Simulation summary

Within rev-vdW-DF2, the reaction TaNBr3* + H* → TaNBr2* + HBr* on N-terminated ε-TaN(10-11) (remark: this method missed its lab check; only an estimate, as no saddle converged) is found to have a reaction barrier referenced to the separately adsorbed reactants of 2.38 eV.

Within optB88-vdW//rev-vdW-DF2, NH3* + I* -> NH2* + HI* on Rh (111) (remark: the same calculation in rev-vdW-DF2 missed its lab check; only an estimate, as no saddle converged) is found to have a reaction barrier referenced to the separately adsorbed reactants of 2.61 eV.

Within r2SCAN+rVV10//rev-vdW-DF2, the reaction Mo((CH3)3CN)2(N(CH3)2)2* + O* → Mo((CH3)3CN)2(CH3NCH2)(N(CH3)2)* + OH* on Mo(110) precovered with 9.1 O per nm² (1.75 nm² cell) (remark: the same calculation in rev-vdW-DF2 missed its lab check on clean surfaces' barriers; the layer rearranges into a higher form than its reference, and a lower one may exist) is found to have a reaction barrier referenced to the separately adsorbed reactants of 1.42 eV.

NH3* + Cl* -> NH2* + HCl* on Ir (111) was studied in optB88-vdW//rev-vdW-DF2 (remark: the same calculation in rev-vdW-DF2 missed its lab check), where its reaction barrier referenced to the separately adsorbed reactants equals 1.86 eV.

CH3C(O)2CHC(CH3)O* + O* -> CH3C(O)2CHC(CH2)O* + OH* on Ru (10-11) was studied in r2SCAN+rVV10//rev-vdW-DF2 (remark: the same calculation in rev-vdW-DF2 missed its lab check; the barrier may be too low, as DFT didn't follow the whole path), where its reaction barrier referenced to the separately adsorbed reactants equals 1.22 eV.

the reaction NH3* + Br* → NH2* + HBr* on Al-terminated γ-TiAl(110) was studied in rev-vdW-DF2 (remark: this method missed its lab check; a lower minimum lies just before the saddle), where its reaction barrier referenced to the separately adsorbed reactants equals 1.48 eV.

Within RPBE//rev-vdW-DF2, the reaction SiCl* + H* → HCl* + Si* on Mo/Si-terminated tetragonal MoSi2(110) (remark: only an estimate, as no saddle converged) is found to have a reaction barrier referenced to the separately adsorbed reactants of 1.19 eV.

the reaction Al(CH3)2* + CuI* → Al(CH3)2I* + Cu* on Cu(111) was studied in r2SCAN+rVV10//rev-vdW-DF2 (remark: the same calculation in rev-vdW-DF2 missed its lab check; the saddle is only one stage's, and another may be higher; DFT didn't follow the whole path), where its reaction barrier referenced to the separately adsorbed reactants equals 0.07 eV.